PtBi₄ in P4/nbm, no. 125, shear strain of +5.4% between the [110] and [001] directions
functional: r2SCAN
remark: doubtful: it includes the strain energy of another functional's geometry
energy relative to the unstrained cell: 0.645 meV/atom

MgCdZn₂O₄ in Pm, no. 6, uniaxial strain ε = +2% along [001]
functional: MACE-MPA-0 (machine-learned potential)
energy relative to the unstrained cell: 1.600 meV/atom
uniaxial stress, positive in tension: 1.953 GPa

zinc-blende SiGe in F-43m, +2.25% shear strain between [110] and [001]
functional: Tersoff (force field)
energy relative to the unstrained cell: 2.340 meV/atom
shear stress: 1.565 GPa

ZrTiS₃Se in P3m1, no. 156, shear strain of +5.4% between the [11̄00] and [0001] directions
functional: r2SCAN+D3(BJ)
energy relative to the unstrained cell: 2.670 meV/atom
shear stress: 0.758 GPa

Zr₂Ga₃Al₃ in I4̄m2, no. 119, +1.6% (001) biaxial strain
functional: PET-OMAD-S (machine-learned potential)
energy relative to the unstrained cell: 4.835 meV/atom
mean in-plane stress, positive in tension: 2.853 GPa

TaPO5 in C2/c, -2.4% biaxial strain in the (100) plane
functional: CHGNet 0.3.0 (machine-learned potential)
energy relative to the unstrained cell: 7.889 meV/atom
mean in-plane stress, positive in tension: -3.905 GPa

Hf₂P in P6̄2m, no. 189, -1.5% (0001) biaxial strain
functional: MACE-MPA-0 (machine-learned potential)
energy relative to the unstrained cell: 7.091 meV/atom
mean in-plane stress, positive in tension: -4.384 GPa

monoclinic TiO in C2/m, -3% biaxial strain in the (001) plane
functional: TPSS
energy relative to the unstrained cell: 30.60 meV/atom
mean in-plane stress, positive in tension: -15.02 GPa

Sr₂ZrTiO₆ in I4/m, no. 87, -1.5% (110) biaxial strain
functional: PBE
energy relative to the unstrained cell: 6.800 meV/atom
mean in-plane stress, positive in tension: -5.558 GPa

TiMoGeSi₃ in C2, no. 5, -1.5% (001) biaxial strain
functional: PET-MAD-S 1.6 (machine-learned potential)
energy relative to the unstrained cell: 6.210 meV/atom
mean in-plane stress, positive in tension: -4.918 GPa

WMo in Cmmm, +2.4% biaxial strain in the (100) plane
functional: CHGNet 0.3.0 (machine-learned potential)
energy relative to the unstrained cell: 13.46 meV/atom
mean in-plane stress, positive in tension: 5.281 GPa

wurtzite AlN in P63mc, +1.2% uniaxial strain along [0001]
functional: PBE+D3(BJ)
energy relative to the unstrained cell: 1.506 meV/atom
uniaxial stress, positive in tension: 3.906 GPa